Simulation summary

NbAlB4 (space group Immm)
functional: DFT (r2SCAN)
permittivity at 633 nm (ε1): 1.0
permittivity at 633 nm (ε2): 16